Simulation summary

## S1 Zr8 (#193)
r2SCAN results
hyperbolic bandwidth: 0.00 eV
chroma √(a*² + b*²): 2
CIE L*: 81
CIELAB a*: 2
color coordinate b*: -1
minimum plasma energy over polarizations: 1.69 eV

## N1 O2 Ti2 (#59)
r2SCAN results
hyperbolic bandwidth: 0.00 eV
chroma √(a*² + b*²): 9
CIE L*: 51
CIELAB a*: 7
color coordinate b*: 5
minimum plasma energy over polarizations: 2.06 eV

## Ag4 Bi3 (#71)
r2SCAN results
hyperbolic bandwidth: 0.00 eV
chroma √(a*² + b*²): 3
CIE L*: 84
CIELAB a*: 1
color coordinate b*: 3
minimum plasma energy over polarizations: 4.52 eV

## Ba1 Cd4 Li2 (#139)
r2SCAN results
hyperbolic bandwidth: 0.00 eV
chroma √(a*² + b*²): 5
CIE L*: 83
CIELAB a*: -2
color coordinate b*: -5
minimum plasma energy over polarizations: 3.80 eV

## Ge2 Li3 Sn1 (#88)
r2SCAN results
hyperbolic bandwidth: 0.00 eV
chroma √(a*² + b*²): 1
CIE L*: 76
CIELAB a*: 1
color coordinate b*: 0.0
minimum plasma energy over polarizations: 1.49 eV

## Al14 Si1 Ta2 Zn3 (#166)
r2SCAN results
hyperbolic bandwidth: 0.00 eV
chroma √(a*² + b*²): 0.0
CIE L*: 87
CIELAB a*: 0.00
color coordinate b*: 0.0
minimum plasma energy over polarizations: 4.36 eV

## Ti16Co13 (I-43m)
r2SCAN results
hyperbolic bandwidth: 0.00 eV
chroma √(a*² + b*²): 1
CIE L*: 82
CIELAB a*: 0.00
color coordinate b*: -1
minimum plasma energy over polarizations: 0.85 eV

## In3TaS2 (R3m)
r²SCAN+rVV10 results
hyperbolic bandwidth: 0.00 eV
chroma √(a*² + b*²): 8
CIE L*: 84
CIELAB a*: 4
color coordinate b*: 6
minimum plasma energy over polarizations: 1.51 eV

## Ni2RhIr2 (Cm)
r²SCAN+rVV10 results
hyperbolic bandwidth: 0.00 eV
chroma √(a*² + b*²): 2
CIE L*: 90
CIELAB a*: 0.00
color coordinate b*: 2
minimum plasma energy over polarizations: 3.90 eV

## La2 O1 Sc2 (#123)
r2SCAN results
hyperbolic bandwidth: 0.00 eV
chroma √(a*² + b*²): 4
CIE L*: 79
CIELAB a*: 4
color coordinate b*: 1
minimum plasma energy over polarizations: 3.48 eV

## In3 La4 (#139)
r2SCAN results
hyperbolic bandwidth: 0.00 eV
chroma √(a*² + b*²): 3
CIE L*: 82
CIELAB a*: -1
color coordinate b*: 3
minimum plasma energy over polarizations: 1.64 eV

## MoO2 (molybdenum dioxide) (#62)
r2SCAN results
hyperbolic bandwidth: 0.69 eV
chroma √(a*² + b*²): 10
CIE L*: 61
CIELAB a*: -3
color coordinate b*: -10
minimum plasma energy over polarizations: 0.98 eV

## Nd1 Pr1 Te2 (#164)
r²SCAN+rVV10 results
hyperbolic bandwidth: 0.00 eV
chroma √(a*² + b*²): 16
CIE L*: 56
CIELAB a*: 16
color coordinate b*: 2
minimum plasma energy over polarizations: 3.03 eV

## Au2 Cs1 (#51)
r2SCAN results
hyperbolic bandwidth: 1.14 eV
chroma √(a*² + b*²): 30
CIE L*: 63
CIELAB a*: -6
color coordinate b*: 29
minimum plasma energy over polarizations: 1.23 eV

## PdAlGe (Amm2)
r2SCAN results
hyperbolic bandwidth: 0.00 eV
chroma √(a*² + b*²): 2
CIE L*: 87
CIELAB a*: 0.00
color coordinate b*: 2
minimum plasma energy over polarizations: 3.44 eV

## In3SbTe2 (IST) (#71)
r²SCAN+rVV10 results
hyperbolic bandwidth: 0.00 eV
chroma √(a*² + b*²): 6
CIE L*: 80
CIELAB a*: -4
color coordinate b*: -5
minimum plasma energy over polarizations: 5.50 eV

## Re2 Ti1 W1 (#225)
r2SCAN results
hyperbolic bandwidth: 0.00 eV
chroma √(a*² + b*²): 4
CIE L*: 79
CIELAB a*: 3
color coordinate b*: 2
minimum plasma energy over polarizations: 3.92 eV

## NbTeS4 (P21/c)
r2SCAN results
hyperbolic bandwidth: 1.82 eV
chroma √(a*² + b*²): 35
CIE L*: 62
CIELAB a*: 19
color coordinate b*: 29
minimum plasma energy over polarizations: 0.27 eV

## In1 Mg1 Pt1 (#216)
r2SCAN results
hyperbolic bandwidth: 0.00 eV
chroma √(a*² + b*²): 12
CIE L*: 90
CIELAB a*: 0.00
color coordinate b*: 12
minimum plasma energy over polarizations: 7.21 eV

## CaRhIn2 (Cmcm)
r2SCAN results
hyperbolic bandwidth: 0.00 eV
chroma √(a*² + b*²): 5
CIE L*: 76
CIELAB a*: 3
color coordinate b*: 4
minimum plasma energy over polarizations: 3.40 eV

## Li5 O16 Ti8 (#1)
r2SCAN results
hyperbolic bandwidth: 0.86 eV
chroma √(a*² + b*²): 36
CIE L*: 67
CIELAB a*: -21
color coordinate b*: 29
minimum plasma energy over polarizations: 0.51 eV

## Ba3 N1 Te1 (#194)
r²SCAN+rVV10 results
hyperbolic bandwidth: 0.00 eV
chroma √(a*² + b*²): 13
CIE L*: 53
CIELAB a*: 2
color coordinate b*: -13
minimum plasma energy over polarizations: 2.52 eV

## Bi2 Li1 Mg1 Sn2 Y2 (#115)
r²SCAN+rVV10 results
hyperbolic bandwidth: 0.25 eV
chroma √(a*² + b*²): 5
CIE L*: 71
CIELAB a*: 4
color coordinate b*: -4
minimum plasma energy over polarizations: 1.00 eV

## TiAl3 (titanium trialuminide) (#139)
r2SCAN results
hyperbolic bandwidth: 0.00 eV
chroma √(a*² + b*²): 2
CIE L*: 79
CIELAB a*: -2
color coordinate b*: 0.0
minimum plasma energy over polarizations: 2.30 eV

## Ge1 In4 Te5 (#87)
r²SCAN+rVV10 results
hyperbolic bandwidth: 0.00 eV
chroma √(a*² + b*²): 8
CIE L*: 78
CIELAB a*: -6
color coordinate b*: -5
minimum plasma energy over polarizations: 4.43 eV

## 1T-iridium ditelluride
r2SCAN results
hyperbolic bandwidth: 0.00 eV
chroma √(a*² + b*²): 4
CIE L*: 74
CIELAB a*: -1
color coordinate b*: -4
minimum plasma energy over polarizations: 4.19 eV

## CuIn4N4 (P-6m2)
r2SCAN results
hyperbolic bandwidth: 0.00 eV
chroma √(a*² + b*²): 8
CIE L*: 53
CIELAB a*: 6
color coordinate b*: -4
flat-surface solar absorptance: 74 %

## Al1 Be1 Zr1 (#187)
r²SCAN+rVV10 results
hyperbolic bandwidth: 0.00 eV
chroma √(a*² + b*²): 4
CIE L*: 74
CIELAB a*: 1
color coordinate b*: 4
minimum plasma energy over polarizations: 3.28 eV

## MgPtSi (Pnma)
r2SCAN results
hyperbolic bandwidth: 0.00 eV
chroma √(a*² + b*²): 11
CIE L*: 81
CIELAB a*: 4
color coordinate b*: 11
minimum plasma energy over polarizations: 4.52 eV

## La2C2N (I41/amd)
r2SCAN results
hyperbolic bandwidth: 0.18 eV
chroma √(a*² + b*²): 10
CIE L*: 57
CIELAB a*: 0.00
color coordinate b*: 10
minimum plasma energy over polarizations: 3.36 eV

## Ti1 W4 (#166)
r2SCAN results
hyperbolic bandwidth: 0.00 eV
chroma √(a*² + b*²): 2
CIE L*: 80
CIELAB a*: 1
color coordinate b*: 2
minimum plasma energy over polarizations: 4.59 eV

## Ba4 In1 O1 (#63)
r2SCAN results
hyperbolic bandwidth: 0.00 eV
chroma √(a*² + b*²): 7
CIE L*: 71
CIELAB a*: 1
color coordinate b*: 7
flat-surface solar absorptance: 53 %